Sn$_4$HgPt$_3$Ba$_2$ (No. 115) was studied in HSE06, where its formation energy from the elements equals -0.8 eV/atom.